First-principles data

| formula | symmetry | system | functional | work function [eV] |
|---|---|---|---|---|
| Co9Si4B2(001) surface | #121 | terminated by CoB (out of CoB2) over 2 Si | DFT-r2SCAN | 4.90 |
| Ti8S3 | C2/m | (001) surface, ending in 2 Ti (out of Ti2S) over S | DFT-r2SCAN | 3.65 |